At the HSE06 level, Zr on Al's site next to a vacancy of N in wurtzite AlN (P63mc) (charge 0, spin 1, about Cs symmetry, nucleus: Al with 3 N at 1.89 to 1.92 Å, 2.84 Å from the atom with the most spin) shows a ²⁷Al nuclear quadrupole coupling constant (NQCC) of 6.99 MHz, an EFG asymmetry (Vxx − Vyy)/Vzz of 0.20, a net spin within the atom's Voronoi cell of 0.200 electrons, a spin-up minus spin-down s occupation in the atom's PAW sphere of 0.014 electrons, a net p-electron spin within the atom's projector augmented-wave sphere of 0.035 electrons and a d-projected spin magnetization within the atom's PAW sphere of 0.012 electrons.

According to HSE06, the Y_Al-Y_Al associate in alpha-Al2O3 (R-3c) (charge +2, spin 1, about C1 symmetry, nucleus: Al with 6 O at 1.83 to 1.98 Å, 1.87 Å from the atom with the most spin) has a ²⁷Al nuclear quadrupole coupling constant (NQCC) of -2.18 MHz, an EFG asymmetry (Vxx − Vyy)/Vzz of 0.09, a net spin within the atom's Voronoi cell of -0.007 electrons, a spin-up minus spin-down s occupation in the atom's PAW sphere of -0.002 electrons, a net p-electron spin within the atom's projector augmented-wave sphere of -0.004 electrons and a d-projected spin magnetization within the atom's PAW sphere of -0.001 electrons.